DFT results

AlN(10-10) surface with every topmost Al capped by one OH and every topmost N by one H, surface O atom (bonded to H and Al, and to Ti of the adsorbate; donating an H bond to O; level with the adsorbate-free surface's top heavy atom; one of 2 alike) beside intact adsorbed TiCl4, adsorbed at a surface density of 1.08 × 10¹⁴ per cm²
functional: r²SCAN ΔSCF on r²SCAN+rVV10 geometries
remark: its lab check passed, but had no case like this; the surface is metastable, as it has a lower form
core-level O 1s binding energy (from the vacuum level of the adsorbate-free surface, calibrated to one measured line): 536.90 eV

bare Ti(0001) slab, O atom (bonded to 3 Ti of the surface) of reacted acetylacetone (enol) (split into C5H7O (on Ti), O (on Ti) and H (on Ti)), adsorbed at a surface density of 0.84 × 10¹⁴ per cm²
functional: r²SCAN ΔSCF on r²SCAN+rVV10 geometries
remark: its lab check passed, but had no case like this; other products may be lower
core-level O 1s binding energy (from the Fermi level, calibrated to one measured line): 530.22 eV